Computed values

## cubic In₄Sn₄BiSb₃ (space group P4̄3m)
r2SCAN results
remark: doubtful: the cell and its end members may not have kept one structure
ΔE_mix vs. F4̄3m InSnBi and F4̄3m InSnSb: -1.478 meV per atom

## cubic In₄Sn₄Bi₃Sb (space group P4̄3m)
r2SCAN+D3(BJ) results
remark: doubtful: it includes the strain energy of another functional's geometry
ΔE_mix vs. F4̄3m InSnBi and F4̄3m InSnSb: -1.120 meV per atom